compound & space group & system & theory & remark & result \\
\hline
Ag2InSn & P2/m & 3 + 3 superlattice & PBEsol & - & mass per unit volume 9.068 g/cc; nearest-neighbor distance averaged over all atoms 2.906 Å; lattice parameter a 4.874 Å; b 9.594 Å; cell length c 5.713 Å; ∠(a, c) of the conventional cell 112.5 deg \\
BiSnNi2 & P-3m1 & (4,4) superlattice & r2SCAN & - & mass per unit volume 10.23 g/cc; nearest-neighbor distance averaged over all atoms 2.598 Å; lattice parameter a 4.020 Å; cell length c 20.66 Å; average bond length from Bi to its 6 closest atoms 2.679 Å; average bond length from Sn to its 6 closest atoms 2.633 Å \\
PdPtGe2 & Pmc21 & - & PBE & - & volume per atom 16.8 Å^3/atom \\
PbAl2CaSi & P3m1 & - & MACE-MPA-0 (machine-learned potential) & - & formation enthalpy -0.15 eV per atom \\
NaBiTe2 & I41/amd & - & PET-OMat-S (machine-learned potential) & - & volume per atom 33.4 Å^3/atom \\
ordered CsCaBr1.5Cl1.5 & P-3m1 & (2,2) superlattice & PET-OMAD-S+D3(BJ) (machine-learned potential) & - & volume per atom 31.7 Å^3/atom \\
WHfN2 & P-6m2 & - & revTPSS & - & calculated energy gap 0.00 eV \\
ordered In0.5Ga0.25Al0.25As & P-4m2 & - & HSE06 & - & calculated energy gap 1.12 eV \\
CdCl2 & - & sheet & LDA & - & formation enthalpy -1.22 eV per atom \\
ordered ZnSe0.5S0.5 & Cm & - & BLYP & doubtful: it includes the strain energy of another functional's geometry & formation enthalpy -0.78 eV per atom \\
NbS2 & - & sheet & r2SCAN & - & WF 6.17 eV \\
ordered W0.5Mo0.5Ni3 & P-6m2 & - & revPBE & doubtful: it includes the strain energy of another functional's geometry & formation enthalpy -0.04 eV per atom \\
ordered In0.5Ga0.5S0.5Se0.5 & - & two-dimensional structure, 2L, θ = 0°, S-over-hollow registry & LDA & doubtful & EA 4.44 eV \\
WSSe & - & sheet, two layers, turned 180°, S over a hollow & PBE+D3(BJ) & - & calculated energy gap 1.06 eV \\
BiSbSe2Te & - & sheet, two layers, parallel, Se over Sb & LDA & - & calculated minimum direct band gap 0.657 eV \\
ordered Si0.5Ge0.5O2 & F-43m & - & LDA & - & calculated energy gap 4.20 eV \\
SnS2 & - & two-dimensional structure & LDA & - & ionization potential (IP) 6.93 eV \\
ordered Hf0.5Ti0.5TaNbC3 & P3m1 & (1,1) superlattice & PET-OMat-S (machine-learned potential) & - & C44 201.2 GPa \\
AlIn2As3 & P3m1 & - & PBEsol & - & volume per atom 26.3 Å^3/atom \\
SiSSe & - & two-dimensional structure, double layer, interlayer rotation 180°, Se–Se eclipsed across the interface & LDA & doubtful & ionization potential (IP) 6.03 eV \\
MgInSiN3 & Cc & - & PET-OMat-S+D3(BJ) (machine-learned potential) & - & volume per atom 12.1 Å^3/atom \\
Sb2Se2Te & - & two-dimensional structure, double layer, interlayer rotation 180°, Se–Se eclipsed across the interface & HSE06@PBE & - & calculated minimum direct band gap 0.634 eV \\
AgAuCuIn & Pmm2 & 1 + 1 superlattice & PBE & - & volume per atom 17.7 Å^3/atom \\
ordered ZnSe0.5Te0.5 & P3m1 & - & PET-OMat-S (machine-learned potential) & - & C44 18.79 GPa; Γ-point frequency of the computational cell's topmost phonon branch 196.5 cm^-1; Voigt-Reuss-Hill Poisson ratio ν_VRH 0.292; v_L (polycrystal) 3.817 km s⁻¹; polycrystalline shear wave velocity 2.070 km s⁻¹; Debye temperature from elastic constants 230.4 K \\
NiMnFe2B4 & Pm & (1,1) superlattice & PBEsol & - & formation enthalpy -0.43 eV per atom \\
ordered Ba0.5Sr0.5ZrO3 & P4/mmm & - & PBE & - & volume per atom 14.9 Å^3/atom \\
WS2 & - & sheet, two layers, parallel, S over W & PBE+D3(BJ) & doubtful & ionization potential (IP) 5.26 eV \\
GaBPSb & P3m1 & - & LDA & - & lattice parameter a 3.717 Å; cell length c 6.224 Å; mass per unit volume 5.202 g/cc; nearest-neighbor distance averaged over all atoms 2.135 Å; average bond length from Ga to its 4 closest atoms 2.387 Å \\
Ga4InAlP6 & P3m1 & (1,1) superlattice & PBEsol & - & mass per unit volume 3.997 g/cc; nearest-neighbor distance averaged over all atoms 2.367 Å; lattice parameter a 3.898 Å; cell length c 19.15 Å; average bond length from In to its 4 closest atoms 2.483 Å; average bond length from Al to its 4 closest atoms 2.375 Å \\
CoO2 & - & two-dimensional structure & r2SCAN+D3(BJ) & - & average DOS within approximately ±0.2 eV of the Fermi level 0.656 states/eV per atom; spin polarisation near the Fermi level -99.97 %; max. atomic spin moment m_s 0.732 μB \\
Nb2CN & P4/nmm & - & PBE & doubtful: it includes the strain energy of another functional's geometry & formation enthalpy -0.83 eV per atom \\
ZrSSe & - & sheet, two layers, parallel, S over Se & PBE+D3(BJ) & doubtful & ionization potential (IP) 5.80 eV \\